| compound | space group | theory | result | observed |
|---|---|---|---|---|
| C15H12ClN3O5 | P21 | r²SCAN+rVV10 shifted to the HSE06 gap | refractive index in the long-wavelength limit 1.90; high-frequency dielectric constant 3.61; n at 589 nm 2.08; birefringence Δn at long wavelengths 0.381; birefringence Δn at 589 nm 0.392; photon energy at which the direct absorption coefficient reaches 1 μm⁻¹ 2.39 eV | - |
| C₁₂H₃₂Cl₂MgN₄O₆ | P-1 | r²SCAN+rVV10 shifted to the HSE06 gap | refractive index in the long-wavelength limit 1.58; high-frequency dielectric constant 2.50; n at 589 nm 1.60; birefringence Δn at long wavelengths 0.112; birefringence Δn at 589 nm 0.121; Abbe's number 48 | - |
| Cd₂RbCsF₆ | P4/mmm | r²SCAN shifted to the HSE06 gap | refractive index in the long-wavelength limit 1.53; high-frequency dielectric constant 2.35; n at 589 nm 1.54; birefringence Δn at long wavelengths 0.000; birefringence Δn at 589 nm 0.000; Abbe's number 74 | - |
| CrAl₃Mg₂S₈ | R-3m | r²SCAN shifted to the HSE06 gap | refractive index in the long-wavelength limit 2.34; high-frequency dielectric constant 5.47; n at 589 nm 2.44; birefringence Δn at long wavelengths 0.062; birefringence Δn at 589 nm 0.085; Abbe's number 17 | - |
| ScBa₂O₃F | I4mm | r²SCAN shifted to the HSE06 gap | refractive index in the long-wavelength limit 1.88; high-frequency dielectric constant 3.54; n at 589 nm 1.91; birefringence Δn at long wavelengths 0.006; birefringence Δn at 589 nm 0.006; Abbe's number 40 | - |
| GaZnAgS₃ | Cm | r²SCAN shifted to the HSE06 gap | refractive index in the long-wavelength limit 2.40; high-frequency dielectric constant 5.74; n at 589 nm 2.57; birefringence Δn at long wavelengths 0.061; birefringence Δn at 589 nm 0.025; photon energy at which the direct absorption coefficient reaches 1 μm⁻¹ 2.21 eV | - |
| Ni₃Li₂SbO₈ | R-3 | r²SCAN+U shifted to the HSE06 gap | refractive index in the long-wavelength limit 2.25; high-frequency dielectric constant 5.07; n at 589 nm 2.46; birefringence Δn at long wavelengths 0.015; birefringence Δn at 589 nm 0.004; photon energy at which the direct absorption coefficient reaches 1 μm⁻¹ 2.59 eV | - |
| PuScI₆ | C2/m | r²SCAN+rVV10 shifted to the HSE06 gap | refractive index in the long-wavelength limit 2.07; high-frequency dielectric constant 4.30; n at 589 nm 2.19; birefringence Δn at long wavelengths 0.164; birefringence Δn at 589 nm 0.249; photon energy at which the direct absorption coefficient reaches 1 μm⁻¹ 2.75 eV | - |
| Ho₂CeCs₃Te₆ | C2/m | r²SCAN+rVV10 shifted to the HSE06 gap | refractive index in the long-wavelength limit 2.33; high-frequency dielectric constant 5.43; n at 589 nm 2.49; birefringence Δn at long wavelengths 0.093; birefringence Δn at 589 nm 0.143; photon energy at which the direct absorption coefficient reaches 1 μm⁻¹ 3.08 eV | - |
| RbKPtS2 | Imm2 | r²SCAN+rVV10 shifted to the HSE06 gap | refractive index in the long-wavelength limit 2.26; high-frequency dielectric constant 5.09; n at 589 nm 2.39; birefringence Δn at long wavelengths 0.567; birefringence Δn at 589 nm 0.706; photon energy at which the direct absorption coefficient reaches 1 μm⁻¹ 3.13 eV | - |
| NaFr₂As | P6₃/mmc | r²SCAN+rVV10 shifted to the HSE06 gap | refractive index in the long-wavelength limit 2.92; high-frequency dielectric constant 8.52; n at 589 nm 3.00; birefringence Δn at long wavelengths 0.184; birefringence Δn at 589 nm 1.239; photon energy at which the direct absorption coefficient reaches 1 μm⁻¹ 0.57 eV | - |
| C₂H₁₈MgN₂O₁₂S₂ | P-1 | r²SCAN+rVV10 shifted to the HSE06 gap | refractive index in the long-wavelength limit 1.54; high-frequency dielectric constant 2.36; n at 589 nm 1.55; birefringence Δn at long wavelengths 0.026; birefringence Δn at 589 nm 0.027; Abbe's number 87 | - |
| C₂₈H₃₄ | P-1 | r²SCAN+rVV10 shifted to the HSE06 gap | refractive index in the long-wavelength limit 1.77; high-frequency dielectric constant 3.13; n at 589 nm 1.83; birefringence Δn at long wavelengths 0.386; birefringence Δn at 589 nm 0.477; Abbe's number 16 | - |
| Pt₂CoRb₂Se₄ | C2/m | r²SCAN+rVV10 shifted to the HSE06 gap | refractive index in the long-wavelength limit 2.61; high-frequency dielectric constant 6.83; n at 589 nm 3.06; birefringence Δn at long wavelengths 0.164; birefringence Δn at 589 nm 0.542; photon energy at which the direct absorption coefficient reaches 1 μm⁻¹ 1.89 eV | - |
| LiNiIrF6 | P42nm | r²SCAN+U shifted to the HSE06 gap | refractive index in the long-wavelength limit 1.63; high-frequency dielectric constant 2.67; n at 589 nm 1.65; birefringence Δn at long wavelengths 0.037; birefringence Δn at 589 nm 0.039; Abbe's number 52 | - |
| FeO | C2/m | r²SCAN+U shifted to the HSE06 gap | refractive index in the long-wavelength limit 2.15; high-frequency dielectric constant 4.62; n at 589 nm 2.22; birefringence Δn at long wavelengths 0.071; birefringence Δn at 589 nm 0.082; photon energy at which the direct absorption coefficient reaches 1 μm⁻¹ 3.26 eV | FeO (Fm-3m): electronic permittivity 11.13 (298 K, IR reflectivity); FeO (wuestite, Fm-3m): refractive index 2.3 (at 589 nm) |
| C14H18 | P21/c | r²SCAN+rVV10 shifted to the HSE06 gap | refractive index in the long-wavelength limit 1.70; high-frequency dielectric constant 2.88; n at 589 nm 1.72; birefringence Δn at long wavelengths 0.152; birefringence Δn at 589 nm 0.173; Abbe's number 40 | - |
| Pd₂CoCs₂Se₄ | Fmmm | r²SCAN+rVV10 shifted to the HSE06 gap | refractive index in the long-wavelength limit 2.59; high-frequency dielectric constant 6.70; n at 589 nm 3.20; birefringence Δn at long wavelengths 0.184; birefringence Δn at 589 nm 0.631; photon energy at which the direct absorption coefficient reaches 1 μm⁻¹ 2.11 eV | - |
| K2SrCeTe4 | P2/m | r²SCAN+rVV10 shifted to the HSE06 gap | refractive index in the long-wavelength limit 2.50; high-frequency dielectric constant 6.26; n at 589 nm 3.03; birefringence Δn at long wavelengths 0.262; birefringence Δn at 589 nm 0.347; photon energy at which the direct absorption coefficient reaches 1 μm⁻¹ 1.60 eV | - |
| Ni₃Fr₂S₄ | Fmmm | r²SCAN+rVV10 shifted to the HSE06 gap | refractive index in the long-wavelength limit 2.39; high-frequency dielectric constant 5.69; n at 589 nm 2.58; birefringence Δn at long wavelengths 0.187; birefringence Δn at 589 nm 0.223; photon energy at which the direct absorption coefficient reaches 1 μm⁻¹ 2.81 eV | - |
| VMgKCl₆ | C2/c | r²SCAN+U+rVV10 shifted to the HSE06 gap | refractive index in the long-wavelength limit 1.70; high-frequency dielectric constant 2.90; n at 589 nm 1.74; birefringence Δn at long wavelengths 0.020; birefringence Δn at 589 nm 0.024; Abbe's number 28 | - |
| RbIn(CO3)2 | R-3 | r²SCAN shifted to the HSE06 gap | refractive index in the long-wavelength limit 1.61; high-frequency dielectric constant 2.59; n at 589 nm 1.62; birefringence Δn at long wavelengths 0.158; birefringence Δn at 589 nm 0.167; Abbe's number 56 | - |
| Na2Pb3ThS6 | C2/m | r²SCAN shifted to the HSE06 gap with spin–orbit coupling | refractive index in the long-wavelength limit 2.77; high-frequency dielectric constant 7.68; n at 589 nm 3.10; birefringence Δn at long wavelengths 0.116; birefringence Δn at 589 nm 0.162; photon energy at which the direct absorption coefficient reaches 1 μm⁻¹ 2.45 eV | - |
| Fe₂LiCsCl₆ | P1 | r²SCAN+U+rVV10 shifted to the HSE06 gap | refractive index in the long-wavelength limit 1.67; high-frequency dielectric constant 2.80; n at 589 nm 1.70; birefringence Δn at long wavelengths 0.028; birefringence Δn at 589 nm 0.031; Abbe's number 36 | - |